Computed values

An In atom (bonded to 5 O; 3.32 Å from the defect) at an O vacancy holding one H (charge -1; as H on metal; the missing O was bonded to 2 In and 1 Ga; nearest metals Zn at 1.7 Å, In at 2.0 Å, In at 2.5 Å, Zn at 3.0 Å and Ga at 3.5 Å) in amorphous InGaZnO4 quenched at 270 K/ps was studied in DFT-r2SCAN (remark: such values missed their lab check, which had only other elements; a learned potential made the glass; it may ionize in a larger cell; metals trap two of the electrons, and in HSE06 such forms are almost never as stable as charge +1), where its quadrupole coupling C_Q of ¹¹⁵In equals 222 MHz and its field-gradient asymmetry η equals 0.62.